Simulation summary

Compound  Space group  Case  Functional  Remark  Result
C6H8N2O2  P2_1/c, no. 14  -  r2SCAN+D3(BJ)+SOC  -  calculated VBM–CBM gap 2.38 eV
Ca2Au5Al2  P4/mmm, no. 123  -  rSCAN  doubtful  density of states N(E) averaged over approximately EF ± 0.2 eV 0.396 states/eV per atom
PtCo2Ge4  R-3m, no. 166  -  HSE06  -  formation energy from the elements -0.12 eV atom⁻¹
AgSbO2  R-3m, no. 166  -  PBEsol  -  formation energy from the elements -0.25 eV atom⁻¹
Sc2TaVO8  Amm2  -  vdW-DF  -  calculated smallest direct gap 3.296 eV
CePt  R-3m, no. 166  -  rSCAN  -  density of states N(E) averaged over approximately EF ± 0.2 eV 1.390 states/eV per atom; mean Fermi velocity ⟨vF⟩ 3.865 10⁵ m/s
SiSn  I-4, no. 82  ε_biax = -0.8% in the (001) plane  GLLB-SC  -  effective mass of electrons 0.26 m_0
hexagonal uranium disilicide  -  ε_biax = +3% in the (10-10) plane  LDA  without LO-TO splitting  highest phonon wavenumber at q = 0 (without LO–TO splitting) 487 cm⁻¹
AgAuN2O6  P2  at 8 GPa  sX-LDA  -  calculated smallest direct gap 2.665 eV
CaMnCl4  P2/m, no. 10  -  HSE06+BSE  -  Eb (lowest direct exciton) 1.177 eV; lowest optically allowed excitonic transition energy 5.058 eV; BSE refractive index at 589 nm 1.773
C6H22F4N2Sn  P-1, no. 2  -  r2SCAN+D3(BJ)  doubtful  lattice parameter b 6.290 Å
Nb3Ti2Mo2  R-3m  -  PBEsol  -  single-crystal elastic constant C33 280.5 GPa; single-crystal elastic constant C44 58.70 GPa; Poisson's ratio (Voigt–Reuss–Hill average) 0.366; isotropic aggregate VP 5.540 km/s; isotropic aggregate VS 2.543 km/s; elastic-constant Debye temperature TD 335.8 K